First-principles data

Formula	Space group	Case	Method	Remark	Result
Ba2CaTa2O8 (barium calcium tantalum oxide)	R-3m	-	r2SCAN+D3(BJ)	-	average high-frequency dielectric constant 3.452; mean long-wavelength refractive index 1.858; birefringence n∥ − n⊥ relative to the optic axis 0.057
ScAuCo4 intermetallic	F-43m	-	HSE06	doubtful: the run may have ended in a false, metastable or unconverged electronic or spin state	lowest zone-center optical phonon frequency (negative if imaginary) -275.0 cm^-1
YPdP (yttrium palladium phosphide)	P63/mmc	-	r2SCAN	-	compression modulus 123 GPa
CaAuSb (calcium gold antimonide)	P63mc	-	rSCAN	-	enthalpy of formation -0.91 eV atom⁻¹
MgAcSiBr	R-3m	on the lattice of MgAcGeBr	HSE06+D3(BJ)	-	theoretical VBM–CBM gap 1.35 eV
Zn4S2SeTe	I-42m	-	vdW-DF3-opt2	-	reciprocal of the direction-averaged inverse hole effective mass 0.250 m0
InGa3P3As	R3m	-1.5% biaxial strain in the (0001) plane, other dimensions held	HSE06	-	theoretical VBM–CBM gap 1.26 eV
Heusler NbRu2Ga	Fm-3m	-	r2SCAN+SOC	-	D(E) averaged from about 0.4 eV below to about 0.4 eV above EF 0.091 states/eV per atom